DFT results

r2SCAN+rVV10 gives the reaction Mg-O + NH3 → Mg-NH2 + H-O of one molecule with one Mg-O bond in amorphous phase of MgSiO$_{3}$ (representative site with a 1.96 Å Mg–O bond, target Mg bound to 4 O, leaving O bound to 1 Si and 3 Mg inclined at 90°, 95° and 156° to the bond, post-reaction) (remark: a learned potential made the glass; other bonds change too; the attacked bond doesn't fully break) an internuclear distance r between the attacked magnesium and the leaving oxygen of 2.12 Å, a distance from the molecule-derived N to the attacked Mg site of 2.13 Å, a d(N_molecule–H_transferred) of 3.52 Å and a r(leaving O···transferred H) of 1.06 Å.